protolytic elimination of HCl from NiCl2 + PH3 to form Ni(PH2)Cl in the gas phase; transition-state theory with Eckart tunneling on CCSD(T)//ωB97X-D3(BJ) (remark: the same calculation in ωB97M-V missed its lab check on rates; its basis overbinds saddles with such heavy atoms, so the barrier is probably too low); log₁₀[k_∞(100 °C)/(cm³ molec⁻¹ s⁻¹)] -24.4; log₁₀[k_∞(200 °C)/(cm³ molec⁻¹ s⁻¹)] -21.8; log₁₀[k_∞(300 °C)/(cm³ molec⁻¹ s⁻¹)] -20.0; log₁₀[k_∞(400 °C)/(cm³ molec⁻¹ s⁻¹)] -18.7
polar orthorhombic (Pca21) HfO2 with Al on 6.25% of the cation sites and Mo on 3.12% of the cation sites, stress-free cell, one SQS of composition Hf29Al2MoO64, uniform +P to -P reversal, polar ↔ spacer layers; HSE06 on r2SCAN+rVV10 geometries; calculated bandgap (at the transition state) 3.43 eV
zinc-blende InP in F-43m, Sn on In's site next to a vacancy of P, charge +1, spin 1/2, about Cs symmetry, nucleus: P with 3 In at 2.56 to 2.57 Å and 1 Sn at 2.61 Å, 4.91 Å from the atom with the most spin, mean of 2 alike; DD-PBE0 on HSE06 geometries (remark: this charge is never the stable one; the isotropic part lacks core polarization); ³¹P Fermi contact hyperfine constant 119 MHz; axial hyperfine parameter b of phosphorus-31 (with A∥ = a + 2b) 14.9 MHz
hydrogen interstitial defect in amorphous In-Ga-Mg oxide of metal composition In:Ga:Mg = 1:1:1, avg. over sites; HISS (remark: a learned potential made the glass; not checked against measurements; in r2SCAN it would probably ionise first at some sites); lowest barrier for a single H hop between metal atoms, charge state -1 0.94 eV
amorphous phase of In-Ga-Zn-O with 1:3:6 cation stoichiometry, O vacancy holding one H (charge 0; as H on metal; the missing O was bonded to 2 Ga and 2 Zn; nearest metals Ga at 1.8 Å, Ga at 2.1 Å, Zn at 2.5 Å, Zn at 2.9 Å and Zn at 2.9 Å); LAK on r2SCAN geometries (remark: not checked against measurements; a learned potential made the glass; this form is never the stable one in HSE06); standard deviation of the complete electron paramagnetic resonance line shape from hyperfine coupling to indium, gallium and hydrogen nuclei 73.7 mT; second-moment width √M_2 of the full In, Ga and H ESR hyperfine envelope omitting the nucleus with the largest share of M_2 41.7 mT; normalized participation ratio of the spin density (~150-atom cell) 0.058
wurtzite Al0.75Sc0.25N alloyed with Ca and Zr at 8.33% and 8.33% of the cation sites, respectively, unstressed, disorder represented by a single Al28Sc12Zr4Ca4N48 quasirandom cell; HSE06 on r2SCAN+rVV10 geometries (remark: this method missed its lab check); calculated bandgap (counting any defect levels) 3.13 eV
aqueous Al(OH)2(H2O)-PH2 + H3PO4 reaction (Al–P cleavage, AlP cluster model), 3 additional explicit water molecules, 1 M etchant, pathway in which the metal first binds the incoming group; LC-ωPBE-D3(BJ)/SMD//B3LYP-D4 (remark: this method missed its lab check; includes the metal's uptake of water; the metal may hold too few waters); Gibbs free energy of the reactant complex relative to the separated reactants at 25 °C -15.8 kJ/mol; G_rel of the 1st intermediate (intact bond, new metal-bound group other than H2O, T = 25 °C, referenced to separated reactants) -0.2 kJ/mol; Gibbs free energy of the second intermediate (bond intact, new non-water ligand on the metal) relative to the separated reactants at 25 °C -39.6 kJ/mol; G(TS3, H transfer) − G(isolated reactants) at 25 °C -17.6 kJ/mol; G_rel of intermediate 3 (bond intact, new non-H2O ligand on metal, zero at separated reactants, 25 °C) -99.3 kJ/mol; Gibbs free energy change from the separated reactants to the product complex at 25 °C -116.7 kJ/mol
gaseous MoO2Cl(OiPr), name: chloro(isopropoxo)dioxomolybdenum; binary-encounter-Bethe (BEB) theory on G0W0 levels//ωB97X-D3(BJ) (remark: not checked against measurements); electron-impact TICS at 12 eV 0.102 Å²; electron-impact TICS at 15 eV 1.69 Å²; electron-impact TICS at 20 eV 6.08 Å²; electron-impact TICS at 30 eV 12.6 Å²; electron-impact TICS at 50 eV 18.5 Å²; electron-impact TICS at 70 eV 20.1 Å²
4H-SiC(0001) surface with each topmost Si atom terminated by one OH group, band of the bend of OH bonded to Si (9 modes per cell) at the reacting site before the step O-H* + MoO2Cl2 → O-MoO2Cl* + HCl, slab model with a cell area of 1.0 nm²; GGA-PBEsol (remark: an idealized termination); intensity-weighted harmonic frequency ΣI_iω_i/ΣI_i 1042 cm-1
Pt(MeCp)Me3 adsorbed on fluorinated bixbyite In2O3(111), with 3.4 bridging F per nm², coverage 0.56 per nm², intact; r2SCAN+rVV10; surface deformation energy 0.11 eV; E(adsorbate in adsorbed geometry) − E(relaxed free adsorbate) 0.09 eV; interaction energy of the deformed adsorbate and surface -1.47 eV; adsorption energy contribution from nonlocal vdW correlation -0.59 eV
Si(100)-(2×1), with one H on each dimer atom, reaction Si-H* + La(iPrCp)3 → Si-La(iPrCp)2* + iPrCpH (ligand exchange on a hydrogen-ended surface), 1.18 nm² cell; r2SCAN+rVV10 (remark: not checked against measurements); overall ΔE‡ including the desorption step (greatest rise from any state to any that follows it) 1.72 eV
zinc-blende GaAs in F-43m, N on As's site next to Sn on Ga's site, in its lowest form at each charge; r²SCAN (remark: the pair may not be bound); transition level ε(+/0) measured from the VBM 0.73 eV; pressure coefficient of the (+1/0) transition level relative to the valence band maximum 18 meV/GPa; pressure coefficient of E_C − ε(+1/0) 93 meV/GPa